Simulation summary

Formula; Case; Functional; Maximum harmonic vibrational wavenumber [cm^-1]
Ta(C₂H₄O₂)(OH)₄⁻ (aq); "distorted octahedral, singlet, ligand bound by 2 alcohol O; ligand, in any protonation state: ethylene glycol"; B3LYP-D4/C-PCM with no outer waters; 3827
[Zr(C₅H₈NO₂)(OH)₃(H₂O)] (solvent: water); "distorted octahedral, singlet, ligand bound by 1 amine N and 1 carboxyl O; ligand, in any protonation state: L-prolinate"; B3LYP-D4/C-PCM with no outer waters; 3849
WO₂(C₆H₄NO₂)(OH)₂⁻ (aq); "distorted octahedral, singlet, ligand bound by 1 carboxyl O and 1 ring N; ligand, in any protonation state: picolinate"; B3LYP-D4/C-PCM with no outer waters; 3809
[Ce(C₂H₆O₇P₂)(H₂O)₆]⁺ dissolved in water; "capped square antiprismatic, doublet, ligand bound by 1 alcohol OH and 2 phosphoryl O, protonated at coordinated alcohol O and phosphoryl O ×2; ligand, in any protonation state: 1-hydroxyethane-1,1-diphosphonate"; B3LYP-D4/C-PCM with no outer waters; 3840
aqueous [RuO2(C6H6O7)(H2O)]; "trigonal bipyramidal, triplet, ligand bound by 1 alcohol O and 1 carboxyl O, protonated at carboxyl O ×2; ligand, in any protonation state: citrate"; B3LYP-D4/C-PCM with no outer waters; 3768
[Cd(C₆H₅O₇)(OH)(H₂O)]²⁻(aq); "roughly trigonal bipyramidal, singlet, ligand bound by 1 alcohol OH and 2 carboxyl O, protonated at coordinated alcohol O; ligand, in any protonation state: citrate"; B3LYP-D4/C-PCM with no outer waters; 3815
Co(C₂O₄)₂(H₂O)₂⁻ (aq); "octahedral, singlet, ligand bound by 4 carboxyl O; ligand, in any protonation state: oxalate"; B3LYP-D4/C-PCM with no outer waters; 3786
Cu(H₂PO₄)₂(H₂O)⁻ (aq); "trigonal planar, singlet, ligand bound by 2 phosphoryl O, protonated at phosphoryl O ×4; ligand, in any protonation state: phosphate"; B3LYP-D4/C-PCM with no outer waters; 3832